At the transition-state theory on HSE06-D3(BJ)//r2SCAN+rVV10 level, tetrakis(dimethylamido)hafnium adsorbed on a full inhibitor layer of octylphosphonic acid (bound by OctPO3H2 + OH* → PC8H17O3* + H* + H2O; 5.0 per nm²), less one molecule per cell, on amorphous HfO2 with 6.7 OH/nm² (slab cell with a surface area of 1.19 nm²) (remark: not checked against measurements; one patch of a glass that a learned potential made; the reference layer relaxed to a lower form; with estimated vibrations) shows a log10 of the rate constant for non-dissociative desorption in s⁻¹ at 150 °C of 11.4 and a log10 of the rate constant for non-dissociative desorption in s⁻¹ at 250 °C of 12.9.
According to transition-state theory on HSE06-D3(BJ)//r2SCAN+rVV10, RuO4 adsorbed on β-Si3N4(0001) surface with 6.0 Cl atoms and 6.0 NH groups per nm² (slab cell with a surface area of 1.50 nm²) (remark: not checked against measurements) has a log10 of the rate constant for non-dissociative desorption in s⁻¹ at 150 °C of 12.3 and a log10 of the rate constant for non-dissociative desorption in s⁻¹ at 250 °C of 12.9.
According to transition-state theory on optB88-vdW//r2SCAN+rVV10, Mo(CO)6 adsorbed on a full inhibitor layer of octylphosphonic acid (bound by OctPO3H2 → PC8H18O3* + ½ H2; 5.9 per nm²) on Mo (110), bare (slab cell with a surface area of 1.54 nm²) (remark: not checked against measurements; with estimated vibrations) has a log10 of the rate constant for non-dissociative desorption in s⁻¹ at 150 °C of 11.9 and a log10 of the rate constant for non-dissociative desorption in s⁻¹ at 250 °C of 12.8.
At the transition-state theory on optB88-vdW//r2SCAN+rVV10 level, (1-ethyl-1,4-cyclohexadiene)(ethylbenzene)ruthenium adsorbed on a full inhibitor layer of aniline (bound by aniline → C6H6N* + ½ H2; 5.4 per nm²), less one molecule per cell, on bare Cu(111) (1.48 nm² cell) (remark: not checked against measurements; with estimated vibrations) shows a log10 of the rate constant for non-dissociative desorption in s⁻¹ at 150 °C of 9.6, a log10 of the rate constant for non-dissociative desorption in s⁻¹ at 250 °C of 11.5 and a log10 of the rate constant for non-dissociative desorption in s⁻¹ at 350 °C of 12.7.
At the transition-state theory on HSE06-D3(BJ)//r2SCAN+rVV10 level, MoO2Cl2 adsorbed on a full inhibitor layer of (dimethylamino)dimethyl(3,3,3-trifluoropropyl)silane (bound by SiMe2(C2H4CF3)(NMe2) + H* → SiC5H10F3* + C2H7N; 1.8 per nm²) on amorphous Al2O3 with 7.2 OH/nm² (slab cell with a surface area of 1.11 nm²) (remark: not checked against measurements; one patch of a glass that a learned potential made; the slab has a lower form; with estimated vibrations) shows a log10 of the rate constant for non-dissociative desorption in s⁻¹ at 250 °C of 13.0.
At the transition-state theory on optB88-vdW//r2SCAN+rVV10 level, (cyclopentadienyl)tris(dimethylamido)hafnium adsorbed on a full inhibitor layer of octylphosphonic acid (bound by OctPO3H2 → PC8H18O3* + ½ H2; 5.7 per nm²) on Ru (0001), bare (slab cell with a surface area of 1.57 nm²) (remark: not checked against measurements; with estimated vibrations) shows a log10 of the rate constant for non-dissociative desorption in s⁻¹ at 150 °C of 12.2.
At the transition-state theory on HSE06-D3(BJ)//r2SCAN+rVV10 level, tricarbonyl(trimethylenemethane)ruthenium adsorbed on NH2- and H-passivated Si(100)-(2×1) with one of each on every dimer and the NH2 groups lined up on a single side of the row (slab cell with a surface area of 1.18 nm²) (remark: not checked against measurements) shows a log10 of the rate constant for non-dissociative desorption in s⁻¹ at 150 °C of 11.4 and a log10 of the rate constant for non-dissociative desorption in s⁻¹ at 250 °C of 12.5.
According to transition-state theory on r2SCAN+rVV10, (1-ethyl-1,4-cyclohexadiene)(ethylbenzene)ruthenium adsorbed on a full inhibitor layer of trimethoxy(propyl)silane (bound by Si(nPr)(OMe)3 + H* → SiC5H13O2* + CH4O; 2.8 per nm²) on amorphous SiO2 with 4.1 OH per nm² (1.45 nm² cell) (remark: not checked against measurements; one patch of a glass that a learned potential made; the slab has a lower form; with estimated vibrations) has a log10 of the rate constant for non-dissociative desorption in s⁻¹ at 150 °C of 11.9.